First-principles data

wurtzite AlN in P6_3mc, complex formed by the N vacancy and Li substituting for Al, charge +2, spin 1/2, about Cs symmetry, nucleus: N with 3 Al at 1.82 to 1.85 Å and 1 Li at 1.86 Å, 3.31 Å from the atom with the most spin, mean of 2 alike / HSE / principal ¹⁴N hyperfine value (smallest in size) 0.85 MHz / principal ¹⁴N hyperfine value (middle in size) 0.90 MHz / principal ¹⁴N hyperfine value (largest in size) 8.51 MHz / core-polarization part of the isotropic ¹⁴N hyperfine coupling -2.44 MHz